Simulation summary

| crystal | space group | system | functional | remark | ¹⁷⁷Hf A-tensor eigenvalue of smallest magnitude [MHz] | ¹⁷⁷Hf HFC principal value Aii (second largest in magnitude) [MHz] | ¹⁷⁷Hf HFC principal value Aii (greatest in magnitude) [MHz] |
|---|---|---|---|---|---|---|---|
| monoclinic HfO₂ | - | Lu at the Hf position adjacent to Sn at the Hf position, charge 0, spin 1/2, about C1 symmetry, nucleus: Hf with 7 O at 2.03 to 2.21 Å, 2.21 Å from the atom with the most spin | HSE06 | the isotropic part lacks core polarization | -9.10 | -9.68 | -10.8 |
| HfZrO₄ | Pc | N at the O position adjacent to Ti at the Hf position, polar orthorhombic phase, Hf and Zr in alternate (001) planes, charge 0, spin 1/2, on the O site with 2 Hf and 1 Zr at a mean 2.11 Å, about C1 symmetry, nucleus: Hf with 6 O at 2.03 to 2.27 Å and 1 N at 2.26 Å, 2.26 Å from the atom with the most spin | HSE06 | hardly checked against measurements for such a metal; this charge is never the stable one; the isotropic part lacks core polarization | -14.4 | -15.0 | -16.2 |